[r2SCAN meta-GGA] Al3PdSr in I4mm, under +1.12% shear between [001] and [110]: lowest optical phonon at the zone centre (negative if imaginary) = 105.9 cm⁻¹